derived from the RPA on formation and cohesion (on PBEsol's orbitals) gives LiNiCuGa (F4̄3m, #216) a RPA-calculated energy of formation per atom of lithium of -0.97 eV.
derived from the RPA on formation and cohesion (on PBEsol's orbitals) gives Li3Ni2GaGe2 (R3m) a RPA-calculated energy of formation per atom of lithium of -0.95 eV.
derived from the RPA on formation and cohesion (on PBEsol's orbitals) gives Li₃GaSn₂ (I4₁/amd, #141) a RPA-calculated energy of formation per atom of lithium of -0.71 eV.
derived from the RPA on formation and cohesion (on PBEsol's orbitals) gives Li3NiCu5Ge3 (P3m1) a RPA-calculated energy of formation per atom of lithium of -0.85 eV.
derived from the RPA on formation and cohesion (on PBEsol's orbitals) gives Li₂PdGa (F4̄3m, #216) a RPA-calculated energy of formation per atom of lithium of -1.06 eV.
derived from the RPA on formation and cohesion (on PBEsol's orbitals) gives LiRuGe (Pnma) a RPA-calculated energy of formation per atom of lithium of -0.86 eV.